Simulation summary

crystal & system & theory & remark & reacting H-Cl distance at the transition state [Å] & reacting Mo-O distance at the transition state [Å] & reacting O-H distance at the transition state [Å] & reacting Mo-Cl distance at the transition state [Å] \\
\hline
Cu2O(100) with 5.6 bridging OH per nm² (a model of copper's native oxide) & reaction O-H* + MoCl5 → O-MoCl4* + HCl at a full inhibitor layer of aniline (bound by aniline + OH* → C6H6N* + H2O; 4.2 per nm²), less one molecule per cell,, 1.43 nm² cell & r2SCAN+rVV10 & an unconfirmed saddle & 1.34 & 1.96 & 1.72 & 2.71 \\
amorphous SiO2 film surface with an areal OH density of 4.1/nm² & reaction O-H* + MoO2Cl2 → O-MoO2Cl* + HCl at a full inhibitor layer of ethanol (bound by EtOH + OH* → C2H5O* + H2O; 3.4 per nm²), less one molecule per cell,, lateral cell area: 1.45 nm² & r2SCAN+rVV10 & one patch of a glass that a learned potential made; the slab has a lower form & 1.48 & 2.02 & 1.30 & 2.85 \\